Calculated properties

crystal, method, remark, result
pseudomorphic Ti on Mo(100), RPBE, the same calculation in r2SCAN+rVV10 missed its lab check on wetting, "energy per atom to add monolayer 1 from the unstrained bulk metal (negative if it wets) -1.13 eV; energy per atom to add monolayer 2 from the unstrained bulk metal 0.00 eV; energy per atom to add monolayer 3 from the unstrained bulk metal 0.13 eV; change in surface energy from the first monolayer, against the bulk metal -1.80 J/m²; binding energy per atom of the first monolayer against free atoms (positive if bound) 5.95 eV; energy per atom to bury the first monolayer under the substrate's top layer 0.95 eV"
pseudomorphic Os on Al(110), r2SCAN+rVV10, this method missed its lab check on wetting; the first layer mixes with or tears the substrate; includes a change of the substrate itself, "energy per atom to add monolayer 1 from the unstrained bulk metal (negative if it wets) -0.14 eV; change in surface energy from the first monolayer, against the bulk metal -0.20 J/m²; binding energy per atom of the first monolayer against free atoms (positive if bound) 8.70 eV"